Q: What does r2SCAN+rVV10 give for Rb2CeCl6 in P-3m1?
A: The volume is 29.7 Å³/atom.

Task: estimate the DFT-r2SCAN result for KPdAlCl6 in P21/m.
Answer: magnetic moment 0.00 μB/atom